First-principles data

- 2H-aluminum nitride, aluminum on the nitrogen site, charge -1, spin 1/2, about Cs symmetry, nucleus: Al with 3 N at 1.91 to 1.92 Å and 1 Al at 2.27 Å, 2.27 Å from the atom with the most spin: PBEsol on HSE06 geometries (remark: the isotropic part lacks core polarization) ²⁷Al isotropic hyperfine coupling constant -18.3 MHz, ²⁷Al anisotropic hyperfine constant b (A∥ = a + 2b) -0.62 MHz
- α-Al2O3 [R-3c], vacancy of Al, charge 0, spin 3/2, about C3 symmetry, nucleus: Al with 6 O at 1.85 to 1.97 Å, 4.0 Å from the atom with the most spin, mean of 3 alike: DD-PBE0 on HSE06 geometries (remark: the ground state is unsure; the isotropic part lacks core polarization) ²⁷Al isotropic hyperfine coupling constant 1.67 MHz, ²⁷Al anisotropic hyperfine constant b (A∥ = a + 2b) 0.61 MHz